{"formula": "rutile titanium dioxide", "case": "Pd-on-Ti substitution, charge -1, spin 1/2, about D2h symmetry, nucleus: Ti with 6 O at 1.87 to 2.00 Å, 3.58 Å from the atom with the most spin, mean of 4 alike", "xc": "PBEsol on HSE06 geometries", "remark": "not checked against measurements", "quadrupole coupling eQVzz/h of ⁴⁷Ti [MHz]": -25.7}